Simulation summary

At the PBEsol ΔSCF on HSE06 geometries level, a Zn atom (bonded to 2 O at 2.07 to 2.19 Å and 1 Hf at 3.23 Å; 1.7 Å from the defect's centre; 1.9 Å into the amorphous HfO2 from the interface) at an O vacancy (charge 0; 3.1 Å into the amorphous HfO2 from the interface) in a stack of a-HfO2-coated a-InGaZn4O7 (remark: atoms' shifts narrowly missed their lab check; one small model of the interface; includes a wider rearrangement of the stack; includes this model's interface dipole) shows a Zn 2p core-level shift with respect to the mean binding energy in the interior of a-InGaZn4O7 without the defect of -0.58 eV, an initial-state component of the Zn 2p binding-energy shift, referenced to the average peak position inside the pristine a-InGaZn4O7 of 0.06 eV and a final-state shift ΔEFS(Zn 2p) vs. the mean line inside a-InGaZn4O7 without the defect of -0.64 eV.
At the HSE06 ΔSCF on r2SCAN+rVV10 geometries level, a surface Hf atom (bonded to 4 F and 4 O; 2.3 Å below the adsorbate-free surface's top heavy atom) beside intact adsorbed HF on fluorinated m-HfO2(-111) slab with 18.3 F atoms per nm² of surface (adsorption density 0.76 nm⁻²) (remark: its lab check passed, but had no case like this; the surface is metastable, as it has a lower form; its calibration, in a metal, may not carry over; a bond of the surface opens; less sure for a transition metal in a compound) shows a Hf 4f7/2 core ionization energy (relative to the vacuum level of the surface with no adsorbate, calibrated using one experimental peak) of 25.17 eV.
According to HSE06 on r2SCAN geometries, a Zn atom (bonded to 4 O; 3.78 Å from the defect) at an O vacancy (charge 0; the missing O was bonded to 2 In and 2 Zn; nearest metals In at 1.7 Å, Zn at 2.1 Å, Zn at 2.4 Å, In at 2.6 Å and Zn at 3.2 Å) in amorphous oxide of In and Zn in the atomic ratio 1:2 (remark: such values missed their lab check; a learned potential made the glass; it may ionize in a larger cell; the sign means little, as η is near 1) has a ⁶⁷Zn C_Q of 12.1 MHz.
According to harmonic transition-state theory on r2SCAN+rVV10//rev-vdW-DF2, AlF2I(a) → AlFI(a) + F(a) on the Al-terminated (10-11) face of Ni2Al3 (remark: the same calculation in rev-vdW-DF2 missed its lab check on barriers) has a log10(kf/s⁻¹) at 200 °C of 5.2, a log10(kf/s⁻¹) at 300 °C of 6.6, a log10(kf/s⁻¹) at 400 °C of 7.6, a log10 kb (s⁻¹ per site, unit coverages) at 300 °C of 10.1 and a log10 of the reactive uptake coefficient per gas-surface collision at T = 300 °C of 0.0.
According to r2SCAN+rVV10, a loss peak (mostly the umbrella of CH3 bonded to Ru and Si) in the infrared difference spectrum (after less before, reacting groups only, field normal to the surface, 20 cm-1 line width) of the step SiMe3* → SiMe2* + Me* (earlier: SiMe3(NMe2) dissociates at its bond to NMe2) on clean Ru(0001) (1.0 nm² supercell) (remark: not checked against measurements; the product may have lower forms) has a decrease in IR intensity per cell (single-line equivalent, matched by peak height) of 1.8 km/mol.
At the r2SCAN level, an O atom (bonded to 4 In at 2.11 to 2.40 Å) in amorphous oxide of In and Zn in the atomic ratio 2:1 (defect-free, melt-quenched sample 5) (remark: such values missed their lab check; a learned potential made the glass) shows a ¹⁷O quadrupole coupling constant (C_Q) of 2.92 MHz and a quadrupolar asymmetry of 0.42.
At the transition-state theory on r2SCAN+rVV10 level, one triplet O2 molecule in amorphous La2Si2O7 (at one cell's bottleneck, centred 1.75 Å from the nearest atom of the undisturbed glass, closest contact O to O 2.45 Å) (remark: not checked against measurements; a learned potential made the glass; bonds of the glass change; the search can miss sites where the gas takes an electron or reacts; the barrier is only a lower bound for its path; a lower path may be missing; uncertain by an order of magnitude or more; a real film may be far more permeable) shows a log10 of that cell's dilute-gas permeability in mol/(m s Pa) at 25 °C of -41.7, a log10 of that cell's dilute-gas permeability in mol/(m s Pa) at 200 °C of -31.9, a log10 of that cell's dilute-gas permeability in mol/(m s Pa) at 400 °C of -26.9 and a log10 of that cell's dilute-gas permeability in mol/(m s Pa) at 900 °C of -21.7.
At the r2SCAN+rVV10//rev-vdW-DF2 level, the reaction CH2N* → HCN* + H* on Sc/Si-terminated ScSi(010) (axes c < a < b) (remark: the same calculation in rev-vdW-DF2 missed its lab check) shows an Ea from the adsorbed reactant of 0.86 eV.
According to ωB97M-V/SMD//B3LYP-D4, the first intermediate along the pathway for aqueous Si–O cleavage by HF in SiO2 modeled as the Si(OH)2F-OSi(OH)3 cluster (1 further explicit water, etchant at 1 mol/L, associative path; at this point: adduct) has a WBI of the Si–O bond to the leaving group of 0.64, an IAO partial charge of the central Si of 1.97 e and an IAO partial charge of the leaving oxygen atom of -1.03 e.
At the r2SCAN level, Ir at the coincidence boundary between Mo (001) and TiN (001) (solute on an Mo site 1.8 Å from the interface, one per 0.79 nm², 8:9 cell match, 45° rotation, TiN strain -0.7% and -0.7%) (remark: not checked against measurements; an idealized interface, with no sites tried inside the TiN) shows a ΔE_seg (bulk Mo substitutional reference, negative = exothermic segregation) of -2.59 eV.
According to RPBE//r2SCAN+rVV10, the reaction O-Zr(NEtMe)3* + N2H4 → O-Zr(NEtMe)2(NHNH2)* + HNEtMe (co-reactant's ligand exchange; following O-H* + Zr(NEtMe)4 → O-Zr(NEtMe)3* + HNEtMe; the grafted Zr is bonded to one O and one OH of the surface) on OH-terminated α-cristobalite SiO2(101) with 4.9 OH nm⁻² as single silanols (1.63 nm² surface cell) (remark: not checked against measurements) has an energy of adsorption of the unreacted species (exothermic taken as negative) of -0.30 eV and a ΔE_rxn (separated reactants → separated products, best site found) of -0.61 eV.
According to LC-ωPBE-D3(BJ)/SMD//B3LYP-D4, SiH2(OH)-GeH3 + NH4⁺/F⁻ (aqueous Si–Ge cleavage, SiGe cluster model) (extra explicit H2O: 3, etchant: 1 mol/L, preassociated, mechanism: associative) (remark: this method missed its lab check) has a Gibbs energy change ΔG for forming the prereaction complex from the separated reactants at 25 °C of 19.1 kJ mol⁻¹, an activation free energy from the separated reactants to the first transition state (Si–F bond formation) at 25 °C of 41.5 kJ mol⁻¹, a relative Gibbs energy of intermediate 1 (adduct, 25 °C, separated reactants = 0) of 32.4 kJ mol⁻¹, a free energy of the second transition state (Si–Ge bond breaking) relative to the isolated reactants at 25 °C of 60.7 kJ mol⁻¹, a relative Gibbs energy ΔG of INT2 (bond cleaved, incoming group bound to the central atom, 25 °C, separated reactants as zero) of 48.4 kJ mol⁻¹ and a Gibbs free energy of TS3 (H transfer) relative to the separated reactants at 25 °C of 41.4 kJ mol⁻¹.